Computed values

DFT (r2SCAN) predicts that FeAuSb4 in P21/c has a mean Bader basin volume (Fe) of 13.8 Å³, a mean Bader basin volume (Au) of 23.6 Å³ and a mean Bader basin volume (Sb) of 25.3 Å³. r²SCAN+rVV10 gives CsLiReCl6 in P312 a mean Bader basin volume (Cs) of 38.5 Å³, a mean Bader basin volume (Li) of 3.6 Å³, a mean Bader basin volume (Re) of 13.3 Å³ and a mean Bader basin volume (Cl) of 30.9 Å³. r²SCAN+U predicts that BaVF4 in Cmcm has a mean Bader basin volume (Ba) of 24.3 Å³, a mean Bader basin volume (V) of 10.0 Å³ and a mean Bader basin volume (F) of 14.2 Å³. DFT (r2SCAN) predicts that Ca3PtZn2 in Pnma has a mean Bader basin volume (Ca) of 16.6 Å³, a mean Bader basin volume (Pt) of 34.5 Å³ and a mean Bader basin volume (Zn) of 35.4 Å³. DFT (r2SCAN) predicts that EuPtIn in Pnma has a mean Bader basin volume (Eu) of 19.8 Å³, a mean Bader basin volume (Pt) of 28.8 Å³ and a mean Bader basin volume (In) of 21.5 Å³. r²SCAN+rVV10 gives tetragonal thallium monoselenide a mean Bader basin volume (Tl) of 25.7 Å³ and a mean Bader basin volume (Se) of 30.9 Å³. DFT (r2SCAN) predicts that V6IrAs in Pm-3 has a mean Bader basin volume (V) of 10.9 Å³, a mean Bader basin volume (Ir) of 22.5 Å³ and a mean Bader basin volume (As) of 19.0 Å³. DFT (r2SCAN) predicts that MgVPt2 in P4/mmm has a mean Bader basin volume (Mg) of 5.2 Å³, a mean Bader basin volume (V) of 9.7 Å³ and a mean Bader basin volume (Pt) of 22.5 Å³. r²SCAN+rVV10 gives KSnCl3 in Pnma a mean Bader basin volume (K) of 21.4 Å³, a mean Bader basin volume (Sn) of 21.7 Å³ and a mean Bader basin volume (Cl) of 31.5 Å³. r²SCAN+rVV10 predicts that RbLiPtCl6 in P312 has a mean Bader basin volume (Rb) of 28.4 Å³, a mean Bader basin volume (Li) of 3.5 Å³, a mean Bader basin volume (Pt) of 14.2 Å³ and a mean Bader basin volume (Cl) of 30.2 Å³. DFT (r2SCAN) predicts that ZrMnAs in Pnma has a mean Bader basin volume (Zr) of 14.9 Å³, a mean Bader basin volume (Mn) of 13.5 Å³ and a mean Bader basin volume (As) of 21.3 Å³. DFT (r2SCAN) predicts that CrFe3Pt12 in P4/mmm has a mean Bader basin volume (Cr) of 9.5 Å³, a mean Bader basin volume (Fe) of 9.5 Å³ and a mean Bader basin volume (Pt) of 16.4 Å³. DFT (r2SCAN) gives Sc5HfIn4 in P4/mmm a mean Bader basin volume (Sc) of 13.9 Å³, a mean Bader basin volume (Hf) of 32.4 Å³ and a mean Bader basin volume (In) of 30.8 Å³. DFT (r2SCAN) predicts that La2NiS in Cmcm has a mean Bader basin volume (La) of 24.1 Å³, a mean Bader basin volume (Ni) of 23.4 Å³ and a mean Bader basin volume (S) of 27.6 Å³. r²SCAN+rVV10 gives KCaSbS4 in P21/m a mean Bader basin volume (K) of 21.6 Å³, a mean Bader basin volume (Ca) of 14.1 Å³, a mean Bader basin volume (Sb) of 17.8 Å³ and a mean Bader basin volume (S) of 34.3 Å³. DFT (r2SCAN) gives RhPt2Bi4 in C2/m a mean Bader basin volume (Rh) of 19.0 Å³, a mean Bader basin volume (Pt) of 23.6 Å³ and a mean Bader basin volume (Bi) of 25.9 Å³. r²SCAN+rVV10 gives La4SnBiN in Cmcm a mean Bader basin volume (La) of 25.5 Å³, a mean Bader basin volume (Sn) of 46.7 Å³, a mean Bader basin volume (Bi) of 47.3 Å³ and a mean Bader basin volume (N) of 15.4 Å³. DFT (r2SCAN) predicts that Ag5Zn5Ga2 in C2/m has a mean Bader basin volume (Ag) of 17.6 Å³, a mean Bader basin volume (Zn) of 13.8 Å³ and a mean Bader basin volume (Ga) of 15.9 Å³. DFT (r2SCAN) predicts that BaNi5Ga3 in Cmcm has a mean Bader basin volume (Ba) of 24.4 Å³, a mean Bader basin volume (Ni) of 14.3 Å³ and a mean Bader basin volume (Ga) of 15.1 Å³. r²SCAN+rVV10 gives RbLiAl2Cl8 in R-3 a mean Bader basin volume (Rb) of 28.6 Å³, a mean Bader basin volume (Li) of 3.8 Å³, a mean Bader basin volume (Al) of 4.5 Å³ and a mean Bader basin volume (Cl) of 32.2 Å³. r²SCAN+U gives RbAcCuO3 in C2/m a mean Bader basin volume (Rb) of 25.2 Å³, a mean Bader basin volume (Cu) of 13.0 Å³, a mean Bader basin volume (Ac) of 21.5 Å³ and a mean Bader basin volume (O) of 14.6 Å³. DFT (r2SCAN) predicts that La2TiRh3P4 in P-4m2 has a mean Bader basin volume (La) of 20.2 Å³, a mean Bader basin volume (Ti) of 11.0 Å³, a mean Bader basin volume (Rh) of 17.7 Å³ and a mean Bader basin volume (P) of 17.6 Å³. r²SCAN+rVV10 gives PtTeS in P3m1 a mean Bader basin volume (Pt) of 18.9 Å³, a mean Bader basin volume (Te) of 24.0 Å³ and a mean Bader basin volume (S) of 20.0 Å³. DFT (r2SCAN) predicts that Ba3ZnGa3 in C2/m has a mean Bader basin volume (Ba) of 32.3 Å³, a mean Bader basin volume (Zn) of 23.7 Å³ and a mean Bader basin volume (Ga) of 33.9 Å³.